{"formula": "gas-phase dissociative ionization e⁻ + Hf(NMe2)(OH)2 → Hf(OH)2 + NMe2⁺ (rearranged) + 2 e⁻", "xc": "PBE0-D3(BJ)//ωB97X-D3(BJ)", "remark": "not checked against measurements", "thermochemical reaction threshold ΔE(0 K) [eV]": 9.73}
{"formula": "monoclinic zirconium oxide", "case": "complex formed by Sc on the Zr site and Si on the Zr site, charge -1, C1 symmetry, local vibrational mode: the 3rd highest of 3, mainly a stretch of O-Si", "xc": "r2SCAN", "remark": "its lab check passed, but had no case like this", "²⁸Si→³⁰Si isotope shift of the harmonic frequency for the defect's Si atom [cm⁻¹]": -10.1}
{"formula": "the reaction CHCCHCHCC* → CCHCHCC* + CH* on Al-terminated D023-ZrAl3(110)", "xc": "RPBE//rev-vdW-DF2", "E_a from the adsorbed reactant [eV]": 1.09}
{"formula": "C-type dysprosium(III) oxide", "case": "Nb on the Dy site, substitutional 8a site bonded to 6 O, mean bond length at the site 2.28 Å, atoms exchanged with the pure elemental phases", "xc": "HSE06", "remark": "a hybrid suits this metal reservoir poorly; the guest's 4f shell is frozen; not checked against measurements", "formation energy ΔE_f with the Fermi level at the center of the bandgap [eV]": 1.23, "q minimizing the formation energy E_f(q) at E_F = E_g/2 above the VBM [e]": 2, "formation energy in the +2 charge state with the Fermi level at the valence band maximum [eV]": -4.23, "formation energy in the +1 charge state with the Fermi level at the valence band maximum [eV]": -0.63, "formation energy in the 0 charge state with the Fermi level at the valence band maximum [eV]": 3.90, "formation energy in the -1 charge state with the Fermi level at the valence band maximum [eV]": 9.05}
{"formula": "reaction AlH2(acac)* → AlH(acac)* + H* on Mo(110)", "case": "acac: acetylacetonate", "xc": "RPBE//rev-vdW-DF2", "E_a from the adsorbed reactant [eV]": 0.08, "transition-state energy relative to the gas-phase reactant [eV]": -1.36}
{"formula": "adsorbed N2 on Me-amd-precovered (2.5 nm⁻²) Ir(111)", "case": "1.61 nm² cell, Me-amd: N,N'-dimethylacetamidinate", "xc": "rev-vdW-DF2", "minimum adsorbate–surface N–Ir distance [angstrom]": 1.89, "N–N bond length in the adsorbate [angstrom]": 1.13}
{"formula": "GaN(0001) with 3 Cl per 4 outermost Ga atoms", "case": "reaction Ga* + Cl* + H(Me2amd)(g) → Ga(Me2amd)* + HCl(g) (Me2amd = N,N'-dimethylacetamidinate) at a top Ga atom (originally bonded to 3 N and 2 Cl), surface area of 1.05 nm² per cell", "xc": "rev-vdW-DF2//r²SCAN+rVV10", "remark": "not checked against measurements; the polar slab has an unscreened field", "ΔE_rxn for the ligand-uptake step [eV]": 0.42}
{"formula": "O interstitial in amorphous In-Ga-Zn-O (In:Ga:Zn = 1:3:6)", "case": "at a site where it rests at charge 0 as a peroxide ion, with O bonded to Ga at 1.92 Å, Zn at 2.02 Å, and O bonded to Zn at 2.05 Å, Zn at 2.06 Å, In at 2.65 Å, Fermi level at the conduction band minimum, against ½O2", "xc": "r2SCAN", "remark": "a learned potential made the glass; not checked against measurements, and a related check on crystals missed; one site in one model; a lower form exists", "E^f (q = -2) [eV]": -0.87}
{"formula": "diplatinum silicide (Pt2Si)", "sg": "I4/mmm, no. 139", "case": "free-standing 0.77 nm diameter [001] nanowire, 18-atom Pt12Si6 repeat unit", "xc": "PBEsol + non-self-consistent spin-orbit coupling on rescaled r²SCAN geometries", "remark": "run without spin, though it may be magnetic", "DOS at E_F [states/(eV atom)]": 0.579}
{"formula": "protolytic elimination of HCl from MoO2Cl2 + PH3 to form MoO2(PH2)Cl in the gas phase", "xc": "CCSD(T)//ωB97X-D3(BJ)", "remark": "the same calculation in ωB97M-V missed its lab check on transition metals' reaction enthalpies", "molar reaction enthalpy Δ_rH at T = 298 K [kJ mol⁻¹]": 77.1}
{"formula": "diffusion of the Ti self-interstitial along the coincidence interface of C54 TiSi2(001) with Ru(0001)", "case": "matched at 1:3 surface cells, rotated by 29.9°, Ru strained by 2% and 1.4%, with a the shortest axis and c the longest", "xc": "RPBE", "remark": "the same calculation in r2SCAN missed its lab check; an idealized interface; metastable, as the host can rebuild around the defect; the defect's lowest form includes an antisite, and might come apart; a path might leave an antisite behind", "migration barrier in the easiest direction minus the bulk's, plus the segregation energy [eV]": 0.48}
{"formula": "rutile germanium oxide", "case": "Mn on the Ge site, charge -1, spin 2, about D2h symmetry, nucleus: O with 3 Ge at 1.84 to 1.90 Å, 4.4 Å from the atom with the most spin, mean of 2 alike", "xc": "HSE06", "local p-channel spin population (PAW-sphere projection) [electrons]": 0.002}